Simulation summary

Formula, System, Theory, Wiberg bond order from Ir to the ligand's carboxyl O, Lowest Wiberg bond order from Ir to water, Highest Wiberg bond order from Ir to water
[Ir(C3H2O4)(H2O)4]⁺(aq), "octahedral, singlet, ligand bound by 2 carboxyl O; ligand, in any protonation state: malonate", ωB97M-V/SMD//B3LYP-D4 with no outer waters, 0.47, 0.33, 0.38